Fe₂MnV₃ [P4/mmm] by DFT-r2SCAN => mean imaginary dielectric constant ε₂ due to interband transitions at wavelengths of 800 to 2500 nm 38
C₄H₁₀CuIN₂ [C2/m] by r2SCAN+rVV10 => mass per unit volume 2.64 g/cc
Zn₅Ni₂Ca [Immm] by DFT-r2SCAN => volume 16.0 Å³/atom
MnThBr6 [P-31m] by r2SCAN+U+rVV10 => effective mass of electrons 7.50 mₑ
NiTh₂B₁₀ [Pbam] by DFT-r2SCAN => plasma energy 4.08 eV, Fermi velocity v_F (rms) 5.04 ×10⁵ m/s, interconnect figure of merit ρλ 15.9 ×10⁻¹⁶ Ω m², minimum plasma frequency 3.50 eV, Drude plasma energy (maximum over directions) 4.35 eV, product of bulk resistivity and mean free path (ρ_0λ) along the optimal axis 14.5 ×10⁻¹⁶ Ω m²
Ir₂CaSi [I4₁/amd] by DFT-r2SCAN => elastic constant C11 241 GPa, elastic constant C12 94.6 GPa, elastic constant C13 125 GPa, elastic constant C33 260 GPa, elastic constant C44 53.7 GPa, elastic constant C66 84.3 GPa
Ta₃HfC₄ [Pm3̄m] by DFT-r2SCAN => elastic constant C11 695 GPa, elastic constant C12 127 GPa, elastic constant C44 196 GPa
Pt₅Ir₄Rh₄ [I4/m] by DFT-r2SCAN => minimum Ir–Ir interatomic distance 2.68 angstrom, minimum Rh–Rh interatomic distance 2.68 angstrom, shortest Rh–Pt bond length 2.69 angstrom, minimum Pt–Pt interatomic distance 2.75 angstrom
AuCu₂RbS₂ [C2/m] by r2SCAN+rVV10 shifted to the HSE06 gap => index of refraction at 589 nm almost perpendicular to the ab-plane 2.24, n_b(589 nm) 2.66, n(589 nm) at 7° from the a axis 2.88
Mo₂AgYbO₈ [I4̄] by DFT-r2SCAN => theoretical bandgap 0.13 eV
C₆H₃ClN₂O₄ [P2₁2₁2₁] by r2SCAN+rVV10 shifted to the HSE06 gap => direct-transition absorption onset at α = 1 × 10⁴ cm⁻¹ 3.54 eV, theoretical absorption edge offset above E_g 0.23 eV, direct-transition absorption onset at α = 10 × 10⁴ cm⁻¹ 3.75 eV, coefficient of direct absorption for 589 nm light 0.00 per μm, photovoltaic efficiency limit of a 0.5 μm film from direct optical transitions 1.1 %
TiCaSeO₆ [P3̄1c] by DFT-r2SCAN => m_n* parallel to the (001) plane 0.88 mₑ, electron effective mass along [001] 5.9 mₑ
VAu₂Br₆ [C2/c] by r2SCAN+U+rVV10 => shortest V–Br bond length 2.36 angstrom, shortest Au–Br bond length 2.44 angstrom
TaRh3 [R-3m] by DFT-r2SCAN => average Bader volume of Ta 12.2 Å³, average Bader volume of Rh 15.2 Å³
V₄FeCoO₁₂ [P1] by r2SCAN+U => number of 2p electrons per oxygen atom in filled states 4.8, centroid of the occupied O 2p PDOS (E_VBM = 0) -4.17 eV
PaCa₃Na₂S₆ [C2/m] by DFT-r2SCAN => number of 6d electrons per protactinium atom in filled states 2.4, number of 5f electrons per protactinium atom in filled states 1.8, centroid of the occupied Pa 5f PDOS (E_VBM = 0) -1.25 eV, number of 3p electrons per sulfur atom in filled states 5.1, centroid of the occupied S 3p PDOS (E_VBM = 0) -3.35 eV